Computed values

We ran r2SCAN meta-GGA on Li$_3$MgN$_4$ScZr (Cm) and found that its magnetic moment is 0.0 μB per atom.

We ran r²SCANh on Ag$_8$AuGa$_7$Mg$_{15}$S$_{32}$Ti (P1) and found that its magnetic moment is 0.0 μB per atom.

We ran r2SCAN meta-GGA on ordered KSn$_{0.5}$Ge$_{0.25}$Si$_{0.25}$ (I$\bar{4}$) and found that its magnetic moment is 0.0 μB per atom.

We ran r2SCAN meta-GGA on K$_2$N$_7$Ti$_5$ (R$\bar{3}$m) and found that its magnetic moment is 0.0 μB per atom.

We ran r²SCAN+rVV10 on ordered GaTe$_{0.75}$Se$_{0.25}$ (P6$_3$/mmc) and found that its magnetic moment is 0.0 μB per atom.

We ran r2SCAN meta-GGA on MgMo5Zn4Al10 (I4/m) and found that its magnetic moment is 0.0 μB per atom.

When C$_{12}$CsN$_{12}$O$_{12}$Rb$_{11}$ (C2) is calculated with r²SCANh, the magnetic moment is 0.0 μB per atom.

We ran r2SCAN meta-GGA on BiO$_4$V (I4$_1$/acd) and found that its magnetic moment is 0.0 μB per atom.